C4H10Cl2N10Zn (space group C2/c), 12 GPa; HSE06; calculated band gap 5.6 eV
CH3GeNO (space group Pnma); rVV10; ΔHf -0.2 eV per atom